Cs2CuInCl6 (I4/mmm) was studied in r2SCAN+rVV10, where its V/N equals 26.2 Å³/atom.